compound; symmetry; case; functional; energy relative to the unstrained structure [meV atom⁻¹]; average in-plane normal stress (+ tensile, − compressive) [GPa]
KNaTa2O6; P4/mmm; -1.2% biaxial strain in the (110) plane; SevenNet-0 (machine-learned potential); 4.234; -4.465